According to r2SCAN, Sc2Se2S (C2/m) has an elastic shear modulus of 38 GPa and an E-modulus of 94 GPa.
According to r2SCAN with the RPA's correction, a neutral oxygen monovacancy in Yb2ScTaO6 (P2_1/c) has an O vacancy formation energy with RPA correction of 6.65 eV.
At the r2SCAN level, Sm3Sc2Pt3 (P6_3/mcm) shows an atomic volume of 22.8 A^3/atom.
At the r2SCAN level, the (11-20) SrLaPTe surface (R3m) (remark: on (11−20)) shows a r2SCAN activation energy for H2 dissociation from the gas phase of 0 eV.
At the r2SCAN level, Ca3GaO (Imma) shows an atomic volume of 21.7 A^3/atom.
At the r2SCAN level, the (001) Ir2Be2Zn surface (I4/mmm) (remark: on (001), C next to Be, H to Ir) shows a DFT-r2SCAN energy of side-by-side CH4 dissociation products of 0.86 eV.
At the PBEsol level, Nb2MoCN2 (Amm2) shows an atomic volume of 10.5 A^3/atom.
At the r2SCAN level, Hf29TiO32N18 (Cm) shows a ΔEf of -3.03 eV atom⁻¹.
According to HSE06, Cd2Zn2PSeSBr (P222_1) has a theoretical bandgap of 2.02 eV.
At the DD-r2SCANH with spin-orbit coupling level, Be3Se2S (Imm2) shows a bandgap difference (lowest direct − fundamental, DD-r2SCANH) of 0.26 eV.
According to band alignment (HSE06, as a correction to r2SCAN), the (011) GdBO3 surface (Pnma) (against: SiC) (remark: about 1.0 eV less on a face of like energy; the crystal distorts in a learned potential) has a HSE06 electron injection barrier from cubic SiC of 4.12 eV.
At the r2SCAN level, La3GdO4Cl4 (Pmm2) shows an elastic shear modulus of 37 GPa and an E-modulus of 95 GPa.